First-principles data

With the RPA on parting layers (on PBE's orbitals, with vdW-DF-cx's spacing and relaxation), we obtain for Mg(BF4)2 (space group P-3m1) an ACFDT-RPA exfoliation energy E_exf of 13.7 meV/Å^2.